Within LDA, beta-RbSiH3 (001) (film thickness 13.2 Å) is found to have an electron affinity (EA) of 2.5 eV.

The (10-10) surface of Ti3Co2Cu3 [P-62m] (16.8 Å film) was studied in r2SCAN, where its surface energy equals 2.7 J/m².